1. GePt3Si in Cmcm: PET-OMat-S (machine-learned potential) isotropic shear modulus μ (Hill approximation) 53.48 GPa, Hill Young's modulus EH 145.8 GPa, highest phonon frequency at q = 0 for the cell used in the calculation 357.6 cm-1, ΔE_mix vs. Cmcm Pt3Ge2 and Cmcm Pt3Si2 -13.52 meV atom⁻¹, Poisson's ratio (Voigt–Reuss–Hill average) 0.363, longitudinal wave speed cL in a polycrystal 4.167 km/s